## Pb4SSe2Te in P4/mmm, (110) surface, 15.4 Å film
optPBE-vdW results
CBM depth below vacuum: 4.0 eV

## In2Ga6Se7S, sheet
GGA-PBEsol results
CBM depth below vacuum: 4.0 eV

## zinc-blende boron monophosphide in #216, (1 1 0) facet, 19.2 Å film
HSE results
remark: doubtful: the result may have an error that comes from the set-up or the analysis
CBM depth below vacuum: 4.8 eV

## MgPbSnSe3 in P3m1, (11-20) surface, 6.2 Å film
GGA-PBEsol results
CBM depth below vacuum: 4.2 eV